formula & symmetry & system & functional & remark & result \\
\hline
Hf$_2$Mg$_3$ & R$\bar{3}$m, No. 166 & hafnium-site titanium, 1 of 14 replaced & DFT-PBEsol & - & DOS near E$_F$ (about ±0.4 eV) 0.669 states/eV per atom \\
TiAl2 & Cmmm & Ru substituting for Ti, 1 in 12 & r²SCAN+D3(BJ) & - & DOS near E$_F$ (about ±0.4 eV) 0.468 states/eV per atom \\
La6In2CO & Fm-3m & - & DFT (LDA) & - & DOS near E$_F$ (about ±0.4 eV) 0.551 states/eV per atom \\
Zr3Ag3S8 & R-3m & - & OFR2 & - & DOS near E$_F$ (about ±0.4 eV) 0.288 states/eV per atom \\
FeCrW & Imma, No. 74 & - & rev-vdW-DF2 & - & DOS near E$_F$ (about ±0.4 eV) 1.173 states/eV per atom \\
RhNdSi$_3$ & I4mm, No. 107 & - & hybrid DFT (HSE06) & - & DOS near E$_F$ (about ±0.4 eV) 0.253 states/eV per atom; spin polarization around the Fermi energy 0.60 %; largest local magnetic moment (spin contribution) 3.029 μ_B \\
AgRh$_4$La$_2$Sb$_3$ & P$\bar{4}$m2, No. 115 & - & N12 & - & DOS near E$_F$ (about ±0.4 eV) 0.689 states/eV per atom \\
ZrHf$_2$C$_2$N & P$\bar{3}$m1, No. 164 & neutral antisite nitrogen on the carbon sublattice, calculated in a cell of 24 atoms & mBEEF & - & DOS near E$_F$ (about ±0.4 eV) 0.182 states/eV per atom \\
Al$_2$Mn$_2$V$_3$ & R$\bar{3}$m, No. 166 & neutral missing vanadium atom (4-fold site), calculated in a cell of 28 atoms & DFT (r2SCAN) & doubtful & DOS near E$_F$ (about ±0.4 eV) 0.580 states/eV per atom; largest local magnetic moment (spin contribution) 3.343 μ_B \\
ZrAuGa & P3m1 & neutral Ga vacancy, 54-atom cell & hybrid DFT (HSE06) & - & DOS near E$_F$ (about ±0.4 eV) 0.244 states/eV per atom \\
YSi2 & P6/mmm & Na substituting for Si, 2.78% Na & hybrid DFT (HSE06) & - & DOS near E$_F$ (about ±0.4 eV) 0.446 states/eV per atom \\
cubic Laves phase Ni$_2$Sc & - & nickel-site zinc, x_Zn = 3.12% & DFT-PBEsol & - & DOS near E$_F$ (about ±0.4 eV) 0.775 states/eV per atom \\
In$_2$ZnPd$_3$ & P4/mmm, No. 123 & palladium-site platinum (next to 4 In, 6 Pd and 4 Zn), 1 of 12 replaced & hybrid DFT (HSE06) & - & DOS near E$_F$ (about ±0.4 eV) 0.299 states/eV per atom \\
Ru$_6$YP$_4$ & P$\bar{6}$m2, No. 187 & neutral missing ruthenium atom (11-fold site), calculated in a cell of 33 atoms & hybrid DFT (HSE06) & - & DOS near E$_F$ (about ±0.4 eV) 0.342 states/eV per atom \\
Hf2GeN & P63/mmc & C substituting for N, 1 in 8 & AM05 & - & DOS near E$_F$ (about ±0.4 eV) 0.363 states/eV per atom \\
Ir$_7$V & Fm$\bar{3}$m, No. 225 & neutral nitrogen at an interstitial site, calculated in a cell of 32 atoms & DFT-PBEsol & - & DOS near E$_F$ (about ±0.4 eV) 0.756 states/eV per atom \\
Rh2Sb & Pnma & - & DFT (r2SCAN) & - & DOS near E$_F$ (about ±0.4 eV) 0.626 states/eV per atom \\
TaHf$_4$VC$_6$ & P1, No. 1 & neutral missing carbon atom (next to 4 Hf and 2 V), calculated in a cell of 36 atoms & r²SCAN+SOC & - & DOS near E$_F$ (about ±0.4 eV) 0.260 states/eV per atom \\
ZnAu$_8$Hf$_2$ & Immm, No. 71 & - & r²SCAN+SOC & - & DOS near E$_F$ (about ±0.4 eV) 0.297 states/eV per atom \\
CuPt$_4$La$_2$Si$_3$ & C222, No. 21 & platinum-site ruthenium (site 1 of 3), 1 of 12 replaced & DFT-PBEsol & - & DOS near E$_F$ (about ±0.4 eV) 0.517 states/eV per atom \\
ordered LaAs$_{0.8}$Sb$_{0.2}$ & Immm, No. 71 & - & TASK & - & DOS near E$_F$ (about ±0.4 eV) 0.031 states/eV per atom \\
Zr4SnSe10 & - & Sc substituting for Zr (site 1 of 2) in a sheet, 25% Sc & DFT-PBEsol & - & DOS near E$_F$ (about ±0.4 eV) 0.271 states/eV per atom \\
Ta2AlRh5 & P4/mmm & far pair & AM05 & - & DOS near E$_F$ (about ±0.4 eV) 0.371 states/eV per atom \\
VMoS$_3$Se & P3m1, No. 156 & neutral missing molybdenum atom (next to 3 S and 3 Se), calculated in a cell of 36 atoms & HSE06+D3(BJ) & - & DOS near E$_F$ (about ±0.4 eV) 0.151 states/eV per atom; spin polarization around the Fermi energy 20.40 %; net magnetic moment of the simulation cell (spin only) 6.324 μ_B; largest local magnetic moment (spin contribution) 1.122 μ_B \\